1. aqueous-phase ligand exchange [Ni(H2O)6]²⁺ + C6H6NO6³⁻ → [Ni(C6H6NO6)(H2O)2]⁻ + 4 H2O, ligand, in any protonation state: nitrilotriacetate: ωB97M-V/C-PCM//B3LYP-D4 with no outer waters (remark: the same calculation in ωB97M-V/SMD missed its lab check) log₁₀ K_bind (25 °C) 42.0
2. quartz (SiO2) (P3_221), pair made of an aluminum dopant on a silicon site and an oxygen vacancy defect (AlSi–VO), charge 0, spin 1/2, about C1 symmetry, nucleus: O with 1 Si at 1.59 Å and 1 Al at 1.67 Å, 3.9 Å from the atom with the most spin: PBEsol on HSE06 geometries (remark: this charge is never the stable one) isotropic part of the ¹⁷O hyperfine tensor -13.3 MHz, uniaxial hyperfine constant b of the oxygen-17 nucleus (A∥ = a + 2b) -3.55 MHz, e²qQ/h for ¹⁷O -3.85 MHz, local spin population from Voronoi analysis 0.027 electrons
3. isolated system of one neutral manganese atom and one neutral lanthanum atom, lowest electronic state found, relative to the separated-atom limit: scalar-relativistic MP2 (remark: not checked against measurements) interaction energy ΔE_int at 0.4 Å 4097.4 eV, interaction energy ΔE_int at 0.45 Å 2915.6 eV, interaction energy ΔE_int at 0.5 Å 2077.8 eV, interaction energy ΔE_int at 0.6 Å 1117.7 eV, interaction energy ΔE_int at 0.7 Å 650.3 eV, interaction energy ΔE_int at 0.8 Å 389.2 eV
4. conversion of adsorbed WOF4 and adsorbed zinc into adsorbed WOF3 and adsorbed ZnF on W(110): r2SCAN+rVV10//rev-vdW-DF2 (remark: this method puts whole depositions too far uphill) reaction energy with each species adsorbed separately -0.52 eV